DFT results

- Mn17Si2C4 in P2_1/m: DFT (r2SCAN) elastic tensor component C11 272 GPa, elastic tensor component C12 60.6 GPa, elastic tensor component C13 52.4 GPa, elastic tensor component C22 187 GPa, elastic tensor component C23 71.4 GPa, elastic tensor component C33 229 GPa
- CeCrB4 in Pbam: DFT (r2SCAN) average partial charge on cerium by Bader partitioning 1.55 e, average partial charge on chromium by Bader partitioning 0.89 e, average partial charge on boron by Bader partitioning -0.61 e
- CrTa2S6 in C2/m: r2SCAN+rVV10 dNN(Cr–S) 2.34 Å, dNN(Ta–S) 2.47 Å
- CaRhSn in P4/nmm: DFT (r2SCAN) electric field gradient Vzz at Sn -3.58 ×10²¹ V/m², ηQ(Sn) 0.00
- C16H14I2N2 in P2_1/c: r2SCAN+rVV10 C 2p PDOS per atom integrated over occupied states 2.8, carbon 2p band centre (filled states only, valence band top at zero) -4.70 eV, H 1s PDOS per atom integrated over occupied states 0.7, hydrogen 1s band centre (filled states only, valence band top at zero) -5.49 eV, N 2p PDOS per atom integrated over occupied states 3.5, nitrogen 2p band centre (filled states only, valence band top at zero) -3.07 eV
- Ba2Sr8Mg in P4/mmm: DFT (r2SCAN) dNN(Sr–Mg) 3.61 Å, dNN(Ba–Sr) 4.17 Å, shortest Sr–Sr distance 4.17 Å
- Na3CuH4 in Pmn2_1: DFT (r2SCAN) theoretical bandgap 2.42 eV
- Ru2SnP in Pmmn: DFT (r2SCAN) mean atoms-in-molecules (AIM) basin volume for Ru 16.1 Å^3, mean atoms-in-molecules (AIM) basin volume for Sn 19.5 Å^3, mean atoms-in-molecules (AIM) basin volume for P 12.9 Å^3
- Cr3NiRh6 in P2_1/m: DFT (r2SCAN) g(EF) 0.92 per eV per atom
- TaRh5Ga4 in P4/mmm: DFT (r2SCAN) volume per atom 13.9 Å^3/atom
- G-phase Nb6Fe16Si7: DFT (r2SCAN) average partial charge on niobium by Bader partitioning 0.97 e, average partial charge on iron by Bader partitioning -0.18 e, average partial charge on silicon by Bader partitioning -0.43 e
- Na2SnH2F8 in C2/m: hybrid DFT (HSE06) theoretical bandgap 7.80 eV
- Li3Eu2NbN4 in C2/c: hybrid DFT (HSE06) theoretical bandgap 1.73 eV
- RbErZnS3 in Cmcm: r2SCAN+rVV10 shifted to the HSE06 gap (remark: 4f levels left out) direct absorption onset at α = 1 μm⁻¹ 3.79 eV, theoretical E_onset − Eg 0.14 eV, direct absorption onset at α = 10 μm⁻¹ 4.40 eV, α at 589 nm (direct transitions only) 0.00 per μm, photovoltaic efficiency limit of a 0.5 μm film from direct optical transitions 0.3 %
- LaRh3Ga2 in P6/mmm: DFT (r2SCAN) Ga 4s PDOS per atom integrated over occupied states 1.1, normalized first moment of the occupied Ga 4s projected density of states about EF -7.02 eV, Ga 4p PDOS per atom integrated over occupied states 2.0, normalized first moment of the occupied Ga 4p projected density of states about EF -3.23 eV
- Co3Pd4 in C2/m: DFT (r2SCAN) g(EF) 0.68 per eV per atom